Simulation summary

| compound | case | theory | remark | transition-state energy (relative to the separated reactants) [eV] | activation barrier (from the adsorbed state) [eV] | shift of the transition-state energy by the inhibitor (inhibited less uninhibited surface, each at its best site) [eV] |
|---|---|---|---|---|---|---|
| a-HfO<sub>2</sub> slab with 6.7 surface OH per nm² | reaction O-H* + HfCl4 → O-HfCl3* + HCl at a full inhibitor layer of 1-hexyne (bound by BuCCH + OH* → C6H9* + H2O; 5.0 per nm²), less one molecule per cell,, 1.19 nm² periodic slab model | r²SCAN+rVV10 | not checked against measurements; from a constrained structure, not a true saddle; one patch of a glass that a learned potential made; the true top may be higher | -0.40 | 0.20 | 1.25 |